Simulation summary

* aqueous cleavage of the Si-Si bond of SiH-Si at a corner of a ten-atom cage cut from silicon and capped with H, as on a (111) face (a cluster model of silicon) by HF, explicit solvation by 3 further H2O, 1 mol dm⁻³ etchant, by an associative mechanism: r²SCAN-D4/SMD//B3LYP-D4 (remark: this method missed its lab check) Gibbs free energy of association of the separated reactants into the reactant complex at 25 °C 28.0 kJ/mol, G_rel of the 1st TS (Si–F formation with 2-fold H transfer, 25 °C, separated reactants as reference) 83.1 kJ/mol, free-energy change at 25 °C on going from the separated reactants to the second transition state (in which Si–Si breaks and H is transferred) 129.3 kJ/mol, Gibbs free energy of the product complex relative to the separated reactants at 25 °C 1.0 kJ/mol
* one I atom replacing one Si atom 0.4 Å under the Si-terminated (021) face of ZrSi2, axes c < a < b, I relaxes off the site: BEEF-vdW on rescaled rev-vdW-DF2 geometries (remark: the same calculation in rev-vdW-DF2 missed its lab check on pure metals) E_f(I_Si) vs. HI(g) − 0.5 H2(g) and solid Si -1.49 eV, segregation energy relative to the equivalent site 5.3 Å below the surface (negative if this site is favored) -3.77 eV
* CH2NCH* dissociation to CH2N* + CH* on Si-terminated WSi2(112) (tetragonal phase): harmonic transition-state theory on optB88-vdW//rev-vdW-DF2 (remark: the same calculation in rev-vdW-DF2 missed its lab check on barriers; the surface itself rearranges; the barrier may be too low, as DFT didn't follow the whole path) log10 of the reverse rate coefficient in s⁻¹ per surface site at 300 °C, for unit coverages of the reacting species -5.8
* the reaction Ir(CH2CHCH2)* → Ir* + CH2CHCH2* on Al/Ir-terminated IrAl(110): rev-vdW-DF2 (remark: DFT didn't follow the whole path) transition-state Ir–C bond length for the bond being broken 3.07 angstrom, abs(ν_imag) at the TS, rigid slab 93 cm^-1, net atomic Bader charges summed over the adsorbate in the transition state -1.40 e, ZPE(TS) − ZPE(reactant state) -0.08 eV
* bilayer of α-In2Se3 (fourfold side up) on α-In2Se3 (fourfold side down) midway between AbBcA BaCcB and AbBcA CbAaC stacking, anions in capital letters, lowest plane first, gate-doped equally from both sides, carrier distribution at 300 K, atoms not allowed to move: rev-vdW-DF2 with spin-orbit coupling (remark: not checked against measurements) electronic free energy relative to AbBcA BaCcB stacking with 3×10¹³ holes per cm² 24.35 meV per unit cell, electronic free energy relative to AbBcA BaCcB stacking with 1×10¹³ holes per cm² 24.21 meV per unit cell, electronic free energy relative to AbBcA BaCcB stacking with 0.3×10¹³ holes per cm² 24.08 meV per unit cell, electronic free energy relative to AbBcA BaCcB stacking with no carriers 24.02 meV per unit cell, electronic free energy relative to AbBcA BaCcB stacking with 0.3×10¹³ electrons per cm² 24.04 meV per unit cell, electronic free energy relative to AbBcA BaCcB stacking with 1×10¹³ electrons per cm² 24.01 meV per unit cell
* the gas-phase dissociative ionization e⁻ + GaH(NMe2) → GaH + NMe2⁺ + 2 e⁻: CCSD(T)//ωB97X-D3(BJ) (remark: not checked against measurements; a ground state's spin is unsure; the ion is taken intact, though it has a lower isomer) thermochemical onset at 0 K 10.63 eV
* Al(CH3)F2* dissociation into AlF2* and CH3* on the Al/Co-terminated CoAl(110) surface: harmonic transition-state theory on optB88-vdW//rev-vdW-DF2 (remark: the same calculation in rev-vdW-DF2 missed its lab check on barriers; no saddle, as the path falls straight to the products) log10(kf/s⁻¹) at 200 °C 8.8, log10(kf/s⁻¹) at 300 °C 9.3, log10(kf/s⁻¹) at 400 °C 9.7, log10 of the reverse rate coefficient in s⁻¹ per surface site at 300 °C, for unit coverages of the reacting species 8.0, log10 of the reaction probability per incident gas molecule at 300 °C 0.0
* F_O in amorphous In-Ga-Zn-O (In:Ga:Zn = 4:1:1), O site, d(O–Ga) = 1.85, 1.87 Å and d(O–In) = 2.13 Å in the pristine structure, EF = E_CBM, chemical potentials from ½F2 and ½O2: HISS (remark: a learned potential made the glass; not checked against measurements; one site in one model; includes a lasting rearrangement of the glass) formation energy in charge state -1 2.39 eV
* LiNbO3 [R3c], LiNbO3-type structure, in uniaxial strain normal to (0001), lateral lattice held: RPBE (remark: past the first instability in r2SCAN) σ_true (tension, ε = 12%) 15.8 GPa, σ_true (tension, ε = 13.5%) 16.7 GPa, σ_true (tension, ε = 15%) 16.3 GPa
* α-cristobalite SiO2(101) with 4.9 Si-CH3 per nm², etch step (*O)3Si(CH3) + H2O(g) → (*O)2Si(CH3)(OH) + *OH (H2O breaking the Si-O back bond), 1.63 nm² cell: r²SCAN+rVV10 ZPE correction to the activation energy from the adsorbed state -0.04 eV, zero-point energy correction to the TS energy with respect to the isolated reactants 0.05 eV, ZPE correction to the reactant adsorption energy 0.09 eV, ΔZPE_rxn (separated reactants → product) 0.11 eV
* gas-phase reaction TaCl4(O2CH) → TaHCl4 + CO2: r²SCAN-D4//PBE0-D3(BJ) (remark: not checked against measurements) reaction enthalpy at 298 K 118.8 kJ/mol
* hydrogenated a-Si containing 10 atomic percent hydrogen (represented by H12Si108), one CH4 molecule, site of lowest insertion energy in one supercell, nearest atom of the unperturbed glass 2.86 Å from its center, tightest contact H–Si 2.41 Å: rev-vdW-DF2 on r²SCAN+rVV10 geometries (remark: not checked against measurements; a learned potential made the glass) binding energy of the dissolved species in the host (free gas as zero, negative if bound) 0.67 eV
* rutile-structured TiO2 with Ti-site Zr substitution (6 in 8 f.u.), one SQS supercell relaxed to zero stress, Cm symmetry, parent rutile axes, a ≤ b: DFT-PBEsol (remark: the same calculation in PBEsol on the r2SCAN+rVV10 structure missed its lab check) electronic dielectric constant along a 5.31, clamped-ion permittivity along the b axis 5.31, high-frequency relative permittivity parallel to the c axis 6.11
* atomic Ti adsorbed on Si/Ti-terminated Ti5Si3(0001): r²SCAN+rVV10//rev-vdW-DF2 (remark: the same calculation in rev-vdW-DF2 missed its lab check; run without spin, with rev-vdW-DF2's change with spin added) ΔE_form vs. Ti(s) 0.03 eV
* amorphous In-Ga-Zn oxide (In:Ga:Zn = 2:3:1), O atom (bonded to 2 In and 1 Ga; 3.68 Å from the defect) at an O vacancy (charge +2; the missing O was bonded to 1 In and 2 Ga; nearest metals In at 2.1 Å, Ga at 2.3 Å, Ga at 2.5 Å, Ga at 2.6 Å and Ga at 3.5 Å): LAK on r²SCAN geometries (remark: such values missed their lab check; a learned potential made the glass) oxygen-17 quadrupolar coupling C_Q 4.52 MHz
* gaseous CrCl3⁺, triplet, cation of: chromium trichloride: B2GP-PLYP-D3(BJ)//ωB97X-D3(BJ) (remark: the singlet is spin-contaminated, so the true gap is probably about twice this; spin-contaminated) Eel(S = 0) − Eel(S = 1) 0.32 eV
* SiH adsorbate layer on the Si termination of hexagonal MoSi2(10-11), slab area 1.07 × 10⁻¹⁴ cm² per cell: rev-vdW-DF2 surface work function at 7.5 adsorbates/nm² 4.33 eV, average QTAIM (Bader) charge per adsorbate at 7.5 nm⁻² -0.01 e, surface work function at 9.4 adsorbates/nm² 4.46 eV, average QTAIM (Bader) charge per adsorbate at 9.4 nm⁻² 0.00 e, surface work function at 11.2 adsorbates/nm² 4.32 eV, average QTAIM (Bader) charge per adsorbate at 11.2 nm⁻² -0.01 e
* reactant complex of the gas-phase oxidative addition Mo(CH2CHCH2)Cp(CO) + HCl → MoH(CH2CHCH2)CpCl(CO), singlet state: ωB97M-V//ωB97X-D3(BJ) (remark: not checked against measurements) enthalpy change from the free reactants at 298 K -51.7 kJ/mol
* Si, Ge substitutional complexed with Na at an interstitial site, charge +1, atom: Si with 3 Si at 2.35 to 2.43 Å, 1 Ge at 2.48 Å and 1 Na at 2.79 Å, 2.5 Å from the defect: r²SCAN ΔSCF (remark: such values missed their lab check; one k-point can split like atoms by about 0.3 eV; the frozen core may make Si's shifts 10 to 20% too large) Si 2p core-level shift relative to the perfect crystal 0.40 eV, initial-state Si 2p binding-energy shift with respect to the pristine crystal 0.47 eV, screening contribution to the Si 2p binding-energy shift with respect to the pristine crystal -0.07 eV
* freestanding anatase (I41/amd) TiO2 (100) slab with 8 cation layers, 2×1 surface unit cell, area 72 Å², HCl adsorbed on both sides, 4 on each: PBEsol on r²SCAN+rVV10 geometries (remark: not checked against measurements; sensitive to the arrangement of H) absolute value of the vacuum-level discontinuity across the film 0.01 eV
* β-Si3N4(0001) functionalized with NH2 at 6.0/nm² and NH at 6.0/nm², band of the antisymmetric N-H stretch of hydrogen-bonded NH2 bonded to Si (one mode per cell) at the reacting site after the step N-H* + Hf(MeCp)2Me(OMe) → N-Hf(MeCp)2(OMe)* + CH4, computational cell 1.5 nm² in area: DFT-PBEsol (remark: not checked against measurements; the product may have lower forms) absolute IR intensity A per cell (E-field perpendicular to the surface) 6.0 km/mol
* Cu [Fm-3m], Si_Cu–S_Cu defect pair, 108-site supercell, 3.09 Å apart, on lattice sites 2.53 Å apart, sharing no host neighbours: DFT-r2SCAN (remark: this method missed its lab check on indium's pairs in Cu and Ag) binding energy Eb (positive values indicate an attractive interaction) -0.111 eV
* pseudomorphic Ag on bare TiC(100): RPBE (remark: the same calculation in r2SCAN+rVV10 missed its lab check on wetting) differential formation energy per atom of monolayer 1, unstrained bulk metal reference (wetting if negative) 0.40 eV, ΔE per atom for adding monolayer 2 from unstrained bulk metal -0.35 eV, ΔE per atom for adding monolayer 3 from unstrained bulk metal 0.03 eV, Δγ = (EML/sub − E_sub − N E_bulk)/A 0.69 J m-2, monolayer binding energy per adatom, relative to atoms in vacuum, for the first ML (> 0 if bound) 1.62 eV
* Al(CH3)3 adsorbed on Al-terminated RuAl(100) precovered with 16.7 F per nm², 1.07 nm² cell: optB88-vdW//rev-vdW-DF2 (remark: the same calculation in rev-vdW-DF2 missed its lab check on clean surfaces; the surface itself rearranges; an adsorbed state may be short-lived; it binds differently on the clean surface) coverage-induced change in adsorption energy from the clean surface (positive if weaker) 0.87 eV
* CH2NH–ScSi(010) adsorption system (scandium/silicon surface termination, Miller indices in the c < a < b setting): detailed balance with unit sticking on RPBE//rev-vdW-DF2 (remark: the same calculation in rev-vdW-DF2 missed its lab check on binding energies) lg(k_des/s⁻¹) at T = 200 °C 4.7, lg(k_des/s⁻¹) at T = 300 °C 6.8, lg(k_des/s⁻¹) at T = 400 °C 8.2
* single Sc atom on suspended single-layer 1T-PtSe2 with one V_Se in the top face, landing site when arriving from above, periodic 47-atom sheet: HSE06+rVV10 on r²SCAN+rVV10 geometries E_HOMO − E_vac (atom side) -5.44 eV, energy of the lowest unoccupied state referenced to the atom-side vacuum level -5.09 eV
* the aqueous conversion of [Hf(C4H3O6)(OH)(H2O)3] (capped octahedral, singlet, ligand bound by 1 alcohol O and 2 carboxyl O, protonated at alcohol O) to [Hf(C4H4O6)(OH)2(H2O)2] (pentagonal bipyramidal, singlet, ligand bound by 1 alcohol OH and 2 carboxyl O, protonated at alcohol O and coordinated alcohol O), balanced by liquid water; ligand, in any protonation state: L-tartrate: ωB97M-V/SMD//B3LYP-D4 with no outer waters (remark: not checked against measurements) ΔG° at 25 °C 4.5 kJ/mol
* slab model of the orthorhombic Pca21 HfO2 (111) surface (free-standing, 2 cation layers), polar axis along c, 4 H2O adsorbed on each surface per 45 Å² cell: HSE06 on r²SCAN+rVV10 geometries (remark: not checked against measurements; some molecules are loosely bound and turn easily; sensitive to the arrangement of H; the k-mesh can miss a band edge) ionisation potential at the positive polar surface 6.39 eV, ionisation energy at the polarisation's negative face 6.83 eV, electron affinity of the positive polar surface 0.96 eV, EA (negative polar face) 1.40 eV, theoretical E_gap (counting any surface states) 5.43 eV
* rutile SnO2 [P4_2/mnm], In at an interstitial site, in the lowest-energy configuration along its migration path: DFT-PBEsol (remark: a rival form or path lies close; not checked against measurements) lowest eigenvalue of the elastic dipole tensor in charge state +3, with the Fermi level at the VBM (positive for lattice expansion) 12.1 eV, intermediate principal value of the elastic dipole tensor (positive = expansive) for charge state +3, Fermi level at the VBM 17.8 eV, highest elastic dipole principal value for the defect with charge +3, Fermi level at the top of the valence band (expansion positive) 25.7 eV
* atomic Cl adsorbed on Mo(110): detailed balance with unit sticking on r²SCAN+rVV10//rev-vdW-DF2 (remark: the same calculation in rev-vdW-DF2 missed its lab check on binding energies) lg(k_des/s⁻¹) at T = 200 °C -33.6, lg(k_des/s⁻¹) at T = 300 °C -25.2, lg(k_des/s⁻¹) at T = 400 °C -19.3
* insertion MoCl5(g) + SiH2(g) → Mo(SiH2Cl)Cl4(g): ωB97X-D3(BJ) entropy of reaction at 298 K and 1 bar -161.7 J/(mol K), zero-point energy correction to the reaction enthalpy 17.8 kJ/mol
* gas-phase reaction MoO2Br2 + SiH(OSiH3)3 → MoH(O)(OSi(OSiH3)3)Br2, second reactant: a molecular model of a hydride; surface modeled: silica: r²SCAN-D4//ωB97X-D3(BJ) (remark: not checked against measurements) ΔH‡ (298 K, singlet path, vs. separated reactants) 56.5 kJ/mol